amorphous HfO2 with 6.7 OH/nm², reaction OH* + BuSH → SBu* + H2O (BuSH = butanethiol), A = 1.19 nm², P = 10 Pa | transition-state theory on r2SCAN+rVV10 (remark: this method missed its lab check on sticking probabilities; one patch of a glass that a learned potential made) | log10 of the site-normalized net reaction rate in s⁻¹ at 150 °C, with competing channels neglected: 2.8 | log10 of the site-normalized net reaction rate in s⁻¹ at 250 °C, with competing channels neglected: 2.7 | log10 of the site-normalized net reaction rate in s⁻¹ at 350 °C, with competing channels neglected: 2.5 | log10 of the site-normalized net reaction rate in s⁻¹ at 450 °C, with competing channels neglected: 2.3